Calculated properties

Cu3NbTe2S2 [Cmm2] / rSCAN / computed lowest direct bandgap 1.607 eV
AlGaAs2 [Cm] / LDA / computed lowest direct bandgap 1.095 eV